We ran LDA (VWN) on C2 Cd1 Ge1 Zr4 (P-6m2, No. 187) and found that its near-Fermi-level density of states (DOS, window half-width ≈ 0.2 eV) is 0.533 states/eV per atom.

We ran r2SCAN on Co3 Si1 (Fm-3m, No. 225) (with the lattice vectors of Ru₃Si) and found that its near-Fermi-level density of states (DOS, window half-width ≈ 0.2 eV) is 0.840 states/eV per atom, its Fermi velocity averaged over the Fermi surface is 3.188 10⁵ m/s, its electron spin polarization in an energy window around EF is -62.79 % and its maximum atom-resolved spin moment is 2.104 μB.

When Co1 Cu3 Ti4 (I4mm, No. 107) ((001) biaxial strain, ε = +1.6%) is calculated with HSE06, the near-Fermi-level density of states (DOS, window half-width ≈ 0.2 eV) is 0.571 states/eV per atom, the energy relative to the unstrained structure is 3.511 meV atom⁻¹ and the average in-plane normal stress (+ tensile, − compressive) is 2.373 GPa.

When Ga1 Mn8 (I4/mmm, No. 139) is calculated with optPBE-vdW, the near-Fermi-level density of states (DOS, window half-width ≈ 0.2 eV) is 1.198 states/eV per atom.

When Pt1 Si4 Ti3 (Pm, No. 6) (uniaxially strained by -0.75% along [001]) is calculated with rSCAN, the near-Fermi-level density of states (DOS, window half-width ≈ 0.2 eV) is 0.572 states/eV per atom.

When B1 Cu4 Ni2 Ti2 (I4/mmm, No. 139) is calculated with PBEsol, the near-Fermi-level density of states (DOS, window half-width ≈ 0.2 eV) is 1.148 states/eV per atom.

When Ag5 Pd4 (Immm, No. 71) is calculated with PBEsol, the near-Fermi-level density of states (DOS, window half-width ≈ 0.2 eV) is 0.458 states/eV per atom.

We ran rev-vdW-DF2 on Ge1 Ir1 Mo1 Re1 (F-43m, No. 216) and found that its near-Fermi-level density of states (DOS, window half-width ≈ 0.2 eV) is 1.097 states/eV per atom and its Fermi velocity averaged over the Fermi surface is 2.739 10⁵ m/s.

When Co3 Cu2 Pt2 (C2/m, No. 12) is calculated with PBEsol, the near-Fermi-level density of states (DOS, window half-width ≈ 0.2 eV) is 0.936 states/eV per atom, the electron spin polarization in an energy window around EF is -60.98 % and the maximum atom-resolved spin moment is 1.761 μB.

When Al4 Nb1 Pt2 W2 (C222, No. 21) (under 8 GPa) is calculated with HSE06 (remark: doubtful: the average over energy may be far from the value at the Fermi level itself, and can even change the other way), the near-Fermi-level density of states (DOS, window half-width ≈ 0.2 eV) is 0.416 states/eV per atom.

We ran rev-vdW-DF2 on Se1 Si1 Ta2 Te1 (P3m1, No. 156) (uniaxially strained by -2% along [1-100]) and found that its near-Fermi-level density of states (DOS, window half-width ≈ 0.2 eV) is 0.265 states/eV per atom, its energy relative to the unstrained structure is 3.604 meV atom⁻¹ and its tension-positive uniaxial stress is -2.699 GPa.

We ran r2SCAN on Al2 Mn1 V1 (P4/mmm, No. 123) ((001) biaxial strain, ε = +3%) and found that its near-Fermi-level density of states (DOS, window half-width ≈ 0.2 eV) is 0.639 states/eV per atom, its Fermi velocity averaged over the Fermi surface is 3.276 10⁵ m/s, its electron spin polarization in an energy window around EF is -27.56 % and its maximum atom-resolved spin moment is 3.240 μB.

We ran PBEsol on Cu2 La1 Ni2 Sc1 (P-3m1, No. 164) and found that its near-Fermi-level density of states (DOS, window half-width ≈ 0.2 eV) is 0.648 states/eV per atom.

When Au3 Lu2 Y1 (P4/mmm, No. 123) is calculated with HSE06, the near-Fermi-level density of states (DOS, window half-width ≈ 0.2 eV) is 0.415 states/eV per atom.

We ran r2SCAN on Al1 Ni1 Zn2 (P6₃/mmc, No. 194) (with the lattice vectors of PtZn₂Al) and found that its near-Fermi-level density of states (DOS, window half-width ≈ 0.2 eV) is 0.263 states/eV per atom.

We ran PBEsol on Fe1 Ge2 Lu1 (Cmcm, No. 63) and found that its near-Fermi-level density of states (DOS, window half-width ≈ 0.2 eV) is 0.801 states/eV per atom.

We ran HSE06 on CoNiGe2 (P21/m) and found that its near-Fermi-level density of states (DOS, window half-width ≈ 0.2 eV) is 0.270 states/eV per atom.

When Ge1 Mn2 V1 (P4/mmm, No. 123) ((100) biaxial strain, ε = -2.4%) is calculated with PBEsol, the near-Fermi-level density of states (DOS, window half-width ≈ 0.2 eV) is 0.756 states/eV per atom, the Fermi velocity averaged over the Fermi surface is 2.387 10⁵ m/s, the electron spin polarization in an energy window around EF is -64.09 %, the maximum atom-resolved spin moment is 0.659 μB, the energy relative to the unstrained structure is 19.00 meV atom⁻¹ and the average in-plane normal stress (+ tensile, − compressive) is -11.12 GPa.

When Ga4 Mn1 Ni5 (P4/mmm, No. 123) (under 10 GPa) is calculated with AM05, the near-Fermi-level density of states (DOS, window half-width ≈ 0.2 eV) is 0.515 states/eV per atom, the electron spin polarization in an energy window around EF is -10.49 % and the maximum atom-resolved spin moment is 3.367 μB.

We ran HSE06 on alpha-WP₂ and found that its near-Fermi-level density of states (DOS, window half-width ≈ 0.2 eV) is 0.178 states/eV per atom.

We ran PBEsol on Ag2 As2 Ca1 Li2 (R-3m, No. 166) (uniaxially strained by +1.5% along [0001]) and found that its near-Fermi-level density of states (DOS, window half-width ≈ 0.2 eV) is 0.139 states/eV per atom, its energy relative to the unstrained structure is 0.917 meV atom⁻¹ and its tension-positive uniaxial stress is 1.189 GPa.

We ran MS-B86bl on Ru8Cu (I4/mmm) and found that its near-Fermi-level density of states (DOS, window half-width ≈ 0.2 eV) is 0.882 states/eV per atom.

We ran rev-vdW-DF2+U+SOC on Co2 Ge2 Np1 (I4/mmm, No. 139) and found that its near-Fermi-level density of states (DOS, window half-width ≈ 0.2 eV) is 2.518 states/eV per atom and its maximum atom-resolved spin moment is 0.022 μB.

When Co1 Sn4 (P4/nbm, No. 125) ((001) biaxial strain, ε = +0.5%) is calculated with PBEsol (remark: doubtful), the near-Fermi-level density of states (DOS, window half-width ≈ 0.2 eV) is 0.424 states/eV per atom and the energy relative to the unstrained structure is 0.652 meV atom⁻¹.